DFT results

near-interface oxygen vacancy in a-SiO2/a-InGaZnO4, structural model 2, 3.2 Å into the amorphous InGaZnO4 from interface 1 by TASK (remark: one site in one model; a metastable level in HSE06; the same calculation in HSE06 missed its lab check) => transition level above valence band of amorphous InGaZnO4 (+1/0) 1.22 eV
O-vacancy defect near the interface of an amorphous HfO2 film on amorphous InGaZnO4, 0.8 Å into the amorphous HfO2 from interface 1, at a site bonded to 1 Ga + 2 Hf + 1 Zn by HISS (remark: one site in one model; one charge is only metastable; a nearby site is lower; a lower state of another sort isn't counted; includes a wider rearrangement of the stack; not converged with the cell's size; a lower structure may be missing; the same calculation in HSE06 missed its lab check) => transition level above valence band of amorphous InGaZnO4 (+2/+1) 5.18 eV, transition level above valence band of amorphous InGaZnO4 (+2/0) 4.60 eV
N_O near the a-Al2O3/a-InGaZnO4 interface, 2.5 Å into the amorphous InGaZnO4 from interface 1 by r2SCAN (remark: one site in one model; the glass itself may hold the carrier; includes a wider rearrangement of the stack; its depth differs with its charge; the same calculation in HSE06 missed its lab check) => transition level above valence band of amorphous InGaZnO4 (+3/+1) 0.86 eV